Simulation summary

| compound | symmetry | case | functional | volume [Å³ per atom] |
|---|---|---|---|---|
| orthorhombic ordered Ga₀.₅Al₀.₅N | Pmn2₁ | +0.8% biaxial strain in the (001) plane | DFT-PBE | 11.3 |